DFT results

At the PET-OMat-S+D3(BJ) (machine-learned potential) level, ordered Sb2Se0.5Te2.5 (C2/m, no. 12) shows a bulk modulus of 32 GPa.